DFT results

At the ωB97X-D3(BJ) level, gaseous SH (name: sulfanyl radical) shows a S–H separation of 1.343 Å.